IGZO (#10), selenium atom occupying an oxygen lattice site, ordered cation arrangement, O site bonded to 1 Ga and 3 In at 2.15 Å on average, net magnetization 0 μB (q = +4), 1 μB (q = +3)
functional: DD-r2SCAN
remark: it has rearranged away from the named sites; one charge is never the lowest (negative U); an unsure charge correction; from an extrapolated curve; such barriers missed their lab check, and real ones can be far lower
Eb,n (classical, CC diagram, q = +4 before capture): 0.01 eV
nonradiative electron capture barrier in the Marcus approximation, charge state +4 before capture: 0.00 eV
Eb (Marcus), hole capture, q = +3: 0.01 eV

bare Ru(0001) slab, reaction Ru(chd)(CO)3 → Ru(chd)(CO)2* + CO* (Ru(chd)(CO)3 = tricarbonyl(1,3-cyclohexadiene)ruthenium) at a full inhibitor layer of aniline (bound by aniline → C6H6N* + ½ H2; 1.9 per nm²), less one molecule per cell,, 1.57 nm² surface unit cell
functional: rev-vdW-DF2//r2SCAN+rVV10
remark: not checked against measurements
ΔE‡ relative to the separated reactants: -3.77 eV
ETS − EIS, with the adsorbed state as initial state (IS): 0.07 eV
TS energy on the inhibited surface relative to that on the uninhibited surface, each at its best site: -0.33 eV
E(adsorbed products) − E(separated reactants): -4.27 eV

2×1-reconstructed Si(100) with both atoms of each dimer terminated by one H apiece, tricarbonyl(trimethylenemethane)ruthenium adsorbed on a full inhibitor layer of butylphosphonic acid (bound by BuPO3H2 + H* → PC4H10O3* + H2; 5.1 per nm²), less one molecule per cell,, 1.18 nm² surface unit cell
functional: transition-state theory on optB88-vdW//r2SCAN+rVV10
remark: not checked against measurements; with estimated vibrations
Arrhenius activation energy of molecular desorption at 250 °C: 0.68 eV
base-10 logarithm of the rate constant for desorption of the intact molecule in s⁻¹ at 150 °C: 9.5
base-10 logarithm of the rate constant for desorption of the intact molecule in s⁻¹ at 250 °C: 11.0
base-10 logarithm of the rate constant for desorption of the intact molecule in s⁻¹ at 350 °C: 12.1

the gas-phase reaction CH2CHCHO → CH2CH + HCO
functional: a collision-limit estimate on ωB97M-V//PBE0-D3(BJ) with Lindemann falloff
remark: not checked against measurements
log10 of the upper-bound rate coefficient in s⁻¹ (300 °C, 100 Pa N2 buffer gas): -18.3

reaction 3 MoH2Cp2(g) + 1/2 Si2H6(g) → Mo3Si(s) + 6 CpH(g) + 3/2 H2(g)
functional: r2SCAN+rVV10//rev-vdW-DF2
remark: this method missed its lab check, putting depositions too far uphill
electronic reaction energy ΔEr: -0.56 eV
free energy change of the reaction at 200 °C, 1 bar of each gas: -3.43 eV
free energy change of the reaction at 300 °C, 1 bar of each gas: -4.06 eV
free energy change of the reaction at 400 °C, 1 bar of each gas: -4.67 eV

cyclo[CH2CHCHCHCHCHCHCH]* to cyclo[CCHCH2CHCHCHCHCH]* + H* over Al-terminated θ-CuAl2(001)
functional: r2SCAN+rVV10//rev-vdW-DF2
remark: the same calculation in rev-vdW-DF2 missed its lab check; the surface itself rearranges
activation energy (Ea) relative to the adsorbed reactant state: 1.63 eV

electron-induced dipolar dissociation of gaseous CH2CHO into HCO⁺ and CH2⁻, parent molecule: vinoxy radical
functional: r2SCAN-D4//ωB97X-D3(BJ)
remark: not checked against measurements
thermodynamic threshold energy at 0 K: 12.05 eV

Ta(N(CH3)2)(NH) adsorbed on N-terminated ε-TaN(10-11)
functional: rev-vdW-DF2
longest intra-adsorbate Ta-N bond length: 2.17 angstrom
longest intra-adsorbate C-N bond length: 1.48 angstrom

5-layer stack of WS2 in AbA BcB CbC BaB AcA stacking, registry given bottom first, anions in caps
functional: DFT-LDA
remark: not checked against measurements; the LDA lacks long-range dispersion
binding energy per interface between layers: 12.24 meV/Å^2

amorphous SiO2 with 4.1×10¹⁴ OH/cm², reaction O-H* + HfCp(NMe2)3 → O-Hf(C5H5)(NMe2)2* + HNMe2 (HfCp(NMe2)3 = (cyclopentadienyl)tris(dimethylamido)hafnium) at a full inhibitor layer of acetic acid (bound by AcOH + OH* → C2H3O2* + H2O; 3.4 per nm²), 1.45 nm² surface unit cell
functional: HSE06-D3(BJ)//r2SCAN+rVV10
remark: not checked against measurements; one patch of a glass that a learned potential made; the slab has a lower form
E(adsorbed products) − E(separated reactants): 0.02 eV
overall energy change of reaction from isolated reactants to isolated products: -0.29 eV

cobalt monosilicide (#198), freestanding [111]-oriented nanowire, 0.75 nm in diameter,, 32 atoms per unit cell, composition Co16Si16
functional: r2SCAN meta-GGA
remark: not checked against measurements; partly reconstructed from the ideal cut; magnetic here, unlike the bulk, perhaps spuriously
E − E_bulk per atom at 0 K: 0.907 eV/atom
excess energy per unit nominal surface area at 0 K: 2.59 J m⁻²

vacant O site in amorphous In–Ga oxide (In:Ga = 1:5), 180-atom supercell, sample 4, EF at the CBM, referenced to ½O2
functional: HSE06 (relaxed in HSE06)
remark: a learned potential made the glass; not checked against measurements; corrected for the glass's own relaxation
formation energy at the most stable site in charge state +2: 3.06 eV